First-principles data

| Crystal | Space group | Functional | Result |
|---|---|---|---|
| monoclinic Hg₄CdAs₂I₄ | P2₁, monoclinic | r2SCAN+rVV10 | effective mass of electrons 0.14 m₀ |
| tetragonal VCuGa | I4mm, tetragonal | r2SCAN meta-GGA | 11 component of the elastic stiffness tensor in Voigt notation 240 GPa; 12 component of the elastic stiffness tensor in Voigt notation 52.7 GPa; 13 component of the elastic stiffness tensor in Voigt notation 107 GPa; 33 component of the elastic stiffness tensor in Voigt notation 192 GPa; 44 component of the elastic stiffness tensor in Voigt notation 103 GPa; 66 component of the elastic stiffness tensor in Voigt notation 35.7 GPa |
| BaNbO2N | P4mm | r2SCAN meta-GGA | electron effective mass mn* (density of states) 1.1 m₀; effective density of states for electrons at T = 300 K 2.8e+19 per cm³; energy separation between the two lowest conduction bands 1.86 eV; hole mass 0.78 m₀; m*_DOS,h 8.0 m₀; 300 K effective density of valence-band states NV 5.7e+20 per cm³ |
| Cr2MnCo | P4mm | r2SCAN meta-GGA | Vzz(Mn) -0.81 ×10²¹ V/m²; asymmetry parameter of the electric field gradient at Mn 0.00; Mn quadrupolar coupling magnitude 6.43 MHz; highest ν_NQR(Mn) 1.93 MHz; Vzz(Co) 0.93 ×10²¹ V/m²; asymmetry parameter of the electric field gradient at Co 0.00 |
| rhombohedral MgZnS₂ | R3m, rhombohedral | r2SCAN meta-GGA | r2SCAN Eg w/o SOC 3.03 eV |
| cubic Zr₄Ir₂N | Fd3̄m, cubic | r2SCAN meta-GGA | plasma energy 2.15 eV; √⟨v_F²⟩ 2.09 ×10⁵ m/s; interconnect figure of merit ρλ 23.9 ×10⁻¹⁶ Ω m² |
| CsCl-type TmCd | Pm-3m | r2SCAN meta-GGA | minimum Tm–Cd interatomic distance 3.18 angstrom |
| triclinic Zr₇N₈ | P1̄, triclinic | r2SCAN meta-GGA | unscreened Drude ħω_p 4.50 eV; lowest principal unscreened plasma frequency 3.67 eV; energy of the lowest plasmon mode 2.36 eV; width of the transparency window above the plasmon 0.00 eV; −Re(ε)/Im(ε) at a wavelength of 633 nm 1.2; solar absorptance of an opaque sample 43 % |
| LaCu4Ga6 | P-6m2 | r2SCAN meta-GGA | average Bader volume of La 22.0 Å³; average Bader volume of Cu 14.5 Å³; average Bader volume of Ga 16.0 Å³ |
| monoclinic Na₂SiO₂(OH)₂·5H₂O | P2₁, monoclinic | r2SCAN+rVV10 | effective mass of electrons in the layer plane 0.50 m₀; electron effective mass mn* (density of states) 0.50 m₀; effective density of states for electrons at T = 300 K 8.9e+18 per cm³; energy separation between the two lowest conduction bands 1.45 eV; hole mass 14 m₀; intralayer hole effective mass 24 m₀ |
| tetragonal Ta₂ZnGa₂Al₃ | P4̄m2, tetragonal | r2SCAN meta-GGA | partial DOS of Ta 5d states at EF per eV and Ta atom 0.68; partial DOS of Zn 3d states at EF per eV and Zn atom 0.013; partial DOS of Ga 4s states at EF per eV and Ga atom 0.005; partial DOS of Ga 4p states at EF per eV and Ga atom 0.10; partial DOS of Al 3p states at EF per eV and Al atom 0.049 |
| tetragonal CsGaF₄ | P4/mmm, tetragonal | r2SCAN meta-GGA | electron effective mass mn* (density of states) 0.53 m₀; effective density of states for electrons at T = 300 K 9.6e+18 per cm³; energy separation between the two lowest conduction bands 2.02 eV; hole mass 3.6 m₀; m*_DOS,h 5.5 m₀; 300 K effective density of valence-band states NV 3.2e+20 per cm³ |
| monoclinic C₉H₁₃N₃O₅ | P2₁, monoclinic | r2SCAN+rVV10 | ΔE_hull 297 meV atom⁻¹; cohesive energy 4.60 eV/atom; ρ_calc 1.66 g/cc |
| Cs2Rb3InCl6 | C2/m | r2SCAN+rVV10 | enthalpy of formation -2.0 eV/atom |
| orthorhombic Ga₂Sn₂S₅ | Pna2₁, orthorhombic | r2SCAN shifted to the HSE06 gap | calculated absorption onset energy minus bandgap 0.09 eV; direct absorption onset at α = 10 μm⁻¹ 2.65 eV; direct absorption coefficient at 589 nm 0.00 per μm; η_max of an ideal 0.5 μm thick solar cell (direct transitions only) 13.5 % |
| KSrBr3 | R-3 | r2SCAN+rVV10 | minimum Sr–Br interatomic distance 3.02 angstrom; minimum K–Br interatomic distance 3.21 angstrom |
| orthorhombic Ca₃Al | Pnma, orthorhombic | r2SCAN meta-GGA | compression modulus 25 GPa |
| tetragonal Li₂GeMoN₄ | I4̄, tetragonal | r2SCAN meta-GGA | VB1–VB2 splitting 0.04 eV |
| monoclinic Nb₂MoTe₆ | C2/m, monoclinic | r2SCAN+rVV10 | volume 27 Å³ per atom |
| tetragonal Sr₂Pd₃PtSi₄ | P4̄m2, tetragonal | r2SCAN meta-GGA | unscreened Drude ħω_p 5.07 eV; lowest principal unscreened plasma frequency 3.38 eV; energy of the lowest plasmon mode 15.02 eV; −Re(ε)/Im(ε) at a wavelength of 633 nm 1.1; solar absorptance of an opaque sample 32 %; T_lum (film thickness 10 nm) 43 % |
| orthorhombic Ba₅In₂ | Ibam, orthorhombic | r2SCAN meta-GGA | modulus of rigidity (G) 10.1 GPa; modulus of elasticity 25.0 GPa; Poisson's coefficient ν 0.23; ρ_calc 4.72 g/cc; bulk modulus of elasticity 15.5 GPa; elastic anisotropy (universal index) 0.07 |
| Y6CN2 | C2/m | r2SCAN+rVV10 | (ρλ)_max (worst transport axis) 62.9 ×10⁻¹⁶ Ω m² |
| orthorhombic La₆SiN₄ | Cmcm, orthorhombic | r2SCAN meta-GGA | modulus of rigidity (G) 43.1 GPa; modulus of elasticity 111 GPa; Poisson's coefficient ν 0.29; ρ_calc 6.43 g/cc; bulk modulus of elasticity 87.1 GPa; elastic anisotropy (universal index) 0.06 |
| monoclinic C₈H₁₈Cu₂I₂N₂ | P2₁/c, monoclinic | r2SCAN+rVV10 | 11 component of the elastic stiffness tensor in Voigt notation 20.4 GPa; 12 component of the elastic stiffness tensor in Voigt notation 9.1 GPa; 13 component of the elastic stiffness tensor in Voigt notation 6.3 GPa; 22 component of the elastic stiffness tensor in Voigt notation 10.7 GPa; 23 component of the elastic stiffness tensor in Voigt notation 7.4 GPa; 33 component of the elastic stiffness tensor in Voigt notation 36.1 GPa |